According to r²SCAN, one impact of a neutral 50 eV Ar atom on clean (100) surface of silicon with buckled dimers in a p(2×2) arrangement (incident at 75° from the normal, on a line that passes 1.56 Å from Si at the top and 1.55 Å from Si 0.7 Å below the top, slab at 0 K) (remark: not checked against measurements; one trajectory, not a mean; too near zero to tell its sign) has a lasting energy change (of the relaxed slab and whatever left it, at rest, over the untouched slab and the free projectile) of -0.03 eV. At the r2SCAN+rVV10 on r2SCAN geometries level, one impact of a neutral 50 eV Ar atom on pristine ($\bar{1}$11) facet of m-HfO$_2$ (incident along the normal, aimed at a point 0.1 Å from the middle of the widest gap between the top atoms, on a line that passes 0.30 Å from O 2.0 Å below the top and 1.78 Å from Hf 1.5 Å below the top, slab at 0 K) (remark: not checked against measurements; one trajectory, not a mean) shows a lasting energy change (of the relaxed slab holding the Ar and whatever left it, at rest, over the untouched slab and the free projectile) of 8.18 eV.